First-principles data

Q: What does GGA-PBEsol give for polar orthorhombic (Pca21) HfO2 with La on 12.5% of the cation sites and Nb on 12.5% of the cation sites (stress-free, one quasi-random Hf24La4Nb4O64 cell, uniform polarization reversal through the tetragonal structure) (remark: not checked against measurements)?
A: The switching barrier is 26.2 meV per formula unit, the energy of the reversed state relative to the start, with the dopants left in place is -8.7 meV per formula unit and the spontaneous polarization (half the charge switched along c) is 50.1 μC/cm².

As measured, BaO (Fm-3m) has a band gap of 3.9 eV.
Task: estimate the DD-PBE0 on r2SCAN+rVV10 geometries result for B1 BaO.
Answer: computed band gap 3.9 eV